DFT results

When ordered MgSe0.125Te0.875 in Pmm2 (+3% uniaxial strain along [010]) is calculated with HSE, the electron effective mass is 0.20 m_0.
When Ag4Co in Ibam (+1.5% uniaxial strain along [100], other dimensions held) is calculated with HSE, the electronic density of states near the Fermi level (within about 0.2 eV) is 0.263 states/eV per atom, the electron spin polarization in an energy window around EF is -6.22 % and the maximum site-projected spin moment is 2.184 μB.